Computed values

Calculations on Ge_P in BaNi2P2O8 (space group R-3, No. 148) (1/8 substitution) with BEEF-vdW (remark: not the ground state) yield a net μ_spin per cell of 15 μB and a largest on-site spin moment of 1.594 μB. With rVV10, we obtain for Cu substituting for Sn in 2H-SnS2 (space group P-3m1) (1 in 9) a net μ_spin per cell of 0.920 μB and a largest on-site spin moment of 0.212 μB. With PBEsol+SOC, we obtain for a neutral Cu interstitial in Sr5Cu2O8 (space group I4/mmm) (45-atom cell) (remark: doubtful) a net μ_spin per cell of 0.207 μB, a largest on-site spin moment of 0.062 μB and a maximum absolute site-resolved orbital moment m_orb of 0.015 μB. With hybrid DFT (HSE06), we obtain for Al substituting for Cd (site 4 of 5) in Cd5S2Se3 (space group Cm) (1 in 15) (remark: doubtful) a net μ_spin per cell of 0.000 μB and a largest on-site spin moment of 0.000 μB. With DFT (r2SCAN), we obtain for Co_Li in LiCaGaN2 (space group P2_1/c, No. 14) (x_Co = 12.5%) a net μ_spin per cell of 2 μB and a largest on-site spin moment of 1.783 μB. With PBEsol+D3(BJ), we obtain for Pb_Al in sodalite-type Cd4Al6O12Te (1/12 substitution) (remark: doubtful: the moment doesn't fit the electron count, so bands are partly filled on this k-mesh) a net μ_spin per cell of 0.749 μB and a largest on-site spin moment of 0.122 μB. With hybrid DFT (HSE06), we obtain for Cd substituting for Ni in FePt2Ni (space group P4/mmm) (1 in 8) (remark: doubtful) a net μ_spin per cell of 42.85 μB. With optB86b-vdW, we obtain for Zr_Y (9-fold site) in Y2I3 (space group C2/m, No. 12) (1/12 substitution) a net μ_spin per cell of 1 μB and a largest on-site spin moment of 0.567 μB.